Calculated properties

HSE06 on r2SCAN geometries run on a-Ga-Zn-O (cation ratio Ga:Zn = 1:1), O atom (bonded to 1 Ga and 2 Zn; 3.14 Å from the defect) at an O vacancy holding two H (charge +2; as one H on metal and a hydroxyl; the missing O was bonded to 1 Ga and 2 Zn; nearest metals Ga at 1.7 Å, Zn at 2.1 Å, Zn at 2.1 Å, Zn at 2.9 Å and Zn at 3.8 Å) (remark: such values missed their lab check; a learned potential made the glass) finished: ¹⁷O C_Q = 3.84 MHz
LAK on r2SCAN geometries run on amorphous Ga2O3 (a-Ga2O3), O atom (bonded to 3 Ga at 1.81 to 1.93 Å), undefected host, quenched structure no. 8 (remark: such values missed their lab check; a learned potential made the glass) finished: ¹⁷O C_Q = 4.70 MHz
DFT-r2SCAN run on amorphous Ga-Zn oxide (Ga:Zn = 5:1), O atom (bonded to 2 Ga and 1 Zn; 2.72 Å from the defect) at interstitial H (charge -1; as a hydroxyl; nearest metals Ga at 2.4 Å, Ga at 2.5 Å, Ga at 2.6 Å, Ga at 3.1 Å and Ga at 3.2 Å) (remark: such values missed their lab check; a learned potential made the glass; metals trap two of the electrons; includes a lasting rearrangement of the glass) finished: ¹⁷O C_Q = -5.30 MHz, asymmetry parameter of the nuclear quadrupole interaction = 0.87
LAK on r2SCAN geometries run on amorphous In-Ga-Zn oxide (In:Ga:Zn = 1:4:1), O atom (bonded to 1 In and 2 Ga at 1.85 to 2.12 Å), defect-free, quenched sample 3 (remark: such values missed their lab check; a learned potential made the glass) finished: ¹⁷O C_Q = 5.09 MHz
HSE06 on r2SCAN geometries run on a-In-Zn-O (cation ratio In:Zn = 1:5), O atom (bonded to 1 In and 3 Zn; 3.01 Å from the defect) at interstitial H (charge +1; as a hydroxyl; nearest metals Zn at 2.2 Å, Zn at 2.4 Å, Zn at 2.6 Å, Zn at 2.7 Å and In at 2.8 Å) (remark: such values missed their lab check; a learned potential made the glass) finished: ¹⁷O C_Q = -1.58 MHz
LAK on r2SCAN geometries run on a-In–Ga–Zn–O with cation ratio In:Ga:Zn = 2:3:1, O atom (bonded to 1 In, 2 Ga and 1 Zn; 2.98 Å from the defect) at interstitial H (charge -1; as H on metal; nearest metals Ga at 1.6 Å, In at 2.0 Å, Zn at 3.0 Å, Ga at 3.1 Å and In at 3.5 Å) (remark: such values missed their lab check; a learned potential made the glass; usually not the lowest form at this charge; includes a lasting rearrangement of the glass) finished: ¹⁷O C_Q = -3.47 MHz
HSE06 on r2SCAN geometries run on a-In-Zn-O (cation ratio In:Zn = 2:1), O atom (bonded to 2 In and 2 Zn; 3.74 Å from the defect) at an O vacancy holding one H (charge -1; as H on metal; the missing O was bonded to 3 In; nearest metals In at 1.7 Å, In at 2.3 Å, In at 2.5 Å, In at 3.0 Å and In at 3.0 Å) (remark: such values missed their lab check; a learned potential made the glass; the structure isn't a minimum in HSE06; it may ionize in a larger cell; metals trap two of the electrons, and in HSE06 such forms are almost never as stable as charge +1) finished: ¹⁷O C_Q = 3.79 MHz
DFT-r2SCAN run on a-In–Ga–Zn–O with cation ratio In:Ga:Zn = 1:3:6, O atom (bonded to 1 In, 1 Ga and 2 Zn; 3.78 Å from the defect) at interstitial H (charge -1; as a hydroxyl; nearest metals Zn at 2.6 Å, Zn at 2.6 Å, Zn at 2.6 Å, Ga at 2.6 Å and Zn at 2.8 Å) (remark: such values missed their lab check; a learned potential made the glass; it may ionize in a larger cell; metals trap two of the electrons, and in HSE06 such forms are almost never as stable as charge +1; includes a lasting rearrangement of the glass) finished: ¹⁷O C_Q = 1.84 MHz, asymmetry parameter of the nuclear quadrupole interaction = 0.43